First-principles data

| Formula | Symmetry | Case | Theory | Remark | Result | observed |
|---|---|---|---|---|---|---|
| TaZnAl2 intermetallic | I-4m2 | - | PET-OMat-S (machine-learned potential) | - | lowest optical phonon at the zone centre (negative if imaginary) 127.2 cm⁻¹ | - |
| CdNbAu2 intermetallic | P4/mmm | - | r2SCAN | - | lowest optical phonon at the zone centre (negative if imaginary) 70.48 cm⁻¹ | - |
| gahnite (ZnAl2O4) | - | uniaxial strain ε = -1.5% along [110] | HSE06 | - | lowest optical phonon at the zone centre (negative if imaginary) 193.8 cm⁻¹ | - |
| NaLaGeO4 | P4/nmm | - | PET-OMat-S (machine-learned potential) | - | lowest optical phonon at the zone centre (negative if imaginary) 62.35 cm⁻¹ | - |
| PbGe2Si5 | P3m1 | - | HSE06 | - | lowest optical phonon at the zone centre (negative if imaginary) 38.67 cm⁻¹ | - |
| BiTlSe3 (bismuth thallium selenide) | R3m | fixed BiInSe3 cell | rVV10 | - | lowest optical phonon at the zone centre (negative if imaginary) 33.39 cm⁻¹ | - |
| KRbH2F4 | I422 | - | r2SCAN | - | lowest optical phonon at the zone centre (negative if imaginary) 78.88 cm⁻¹ | - |
| Cs2AgCl7 (cesium silver chloride) | I4/mmm | uniaxial strain ε = +2.4% along [001] | r2SCAN | - | lowest optical phonon at the zone centre (negative if imaginary) 35.78 cm⁻¹ | - |
| Ag2Ga3Al3 | R32 | - | HSE06 | - | lowest optical phonon at the zone centre (negative if imaginary) 53.02 cm⁻¹ | - |
| TiNbMoCu | F-43m | - | SevenNet-l3i5 (machine-learned potential) | - | lowest optical phonon at the zone centre (negative if imaginary) 126.6 cm⁻¹ | - |
| Mg2SiO4 | P-3m1 | uniaxial strain ε = +3.6% along [11-20] | PBEsol | - | lowest optical phonon at the zone centre (negative if imaginary) 143.6 cm⁻¹; mean electronic relative permittivity 2.889; long-wavelength refractive index (mean over directions) 1.700 | unstrained Mg2SiO4 (olivine): refractive index 1.651 (at 589 nm, mean index) |
| Ga2InSb2 (gallium indium antimonide) | P-3m1 | - | HSE06 | - | lowest optical phonon at the zone centre (negative if imaginary) 57.65 cm⁻¹ | - |
| Zr3MoCN3 | Amm2 | - | PBEsol | - | lowest optical phonon at the zone centre (negative if imaginary) 101.8 cm⁻¹ | - |
| L12 Pt3In | Pm-3m | +0.75% uniaxial strain along [111] | HSE06 | - | lowest optical phonon at the zone centre (negative if imaginary) 102.5 cm⁻¹ | - |
| BeZn3Te4 (beryllium zinc telluride) | P-4m2 | - | PBEsol | - | lowest optical phonon at the zone centre (negative if imaginary) 48.36 cm⁻¹; mean electronic relative permittivity 8.625; long-wavelength refractive index (mean over directions) 2.937; birefringence (extraordinary less ordinary index) 0.001 | - |
| La2Ni3Ge (lanthanum nickel germanide) | R-3m | - | r2SCAN | - | lowest optical phonon at the zone centre (negative if imaginary) 65.99 cm⁻¹ | - |
| CdIn2HfO6 (cadmium indium hafnium oxide) | R3 | - | MACE-MPA-0 (machine-learned potential) | - | lowest optical phonon at the zone centre (negative if imaginary) 97.50 cm⁻¹ | - |
| InGaAl2N4 | P-42m | +0.8% biaxial strain in the (110) plane | r2SCAN | - | lowest optical phonon at the zone centre (negative if imaginary) 157.6 cm⁻¹; mean lattice thermal conductivity at 300 K 85.93 W/(m K); lattice thermal conductivity across the c axis at 300 K 93.01 W/(m K); lattice thermal conductivity along the c axis at 300 K 71.78 W/(m K); mean lattice thermal conductivity at 300 K with a single isotope of each element 87.57 W/(m K) | - |
| CuNbO3 (copper niobium oxide) | C2/m | - | MACE-MPA-0+D3(BJ) (machine-learned potential) | - | lowest optical phonon at the zone centre (negative if imaginary) 41.58 cm⁻¹ | - |
| TiVSi | P4/nmm | - | HISS | - | lowest optical phonon at the zone centre (negative if imaginary) 178.7 cm⁻¹ | - |
| Ba2CuPtGe6 (barium copper platinum germanide) | Amm2 | - | MACE-MPA-0 (machine-learned potential) | - | lowest optical phonon at the zone centre (negative if imaginary) 67.07 cm⁻¹ | - |
| Ta2Si (tantalum silicide) | I4/mcm | - | HISS | - | lowest optical phonon at the zone centre (negative if imaginary) 106.8 cm⁻¹ | - |
| HfTi2Ru intermetallic | P4/mmm | - | PET-OMat-S (machine-learned potential) | - | lowest optical phonon at the zone centre (negative if imaginary) 118.1 cm⁻¹ | - |
| Fe3SnAl2 intermetallic | P4/mmm | - | HSE03 | doubtful | lowest optical phonon at the zone centre (negative if imaginary) 43.16 cm⁻¹ | - |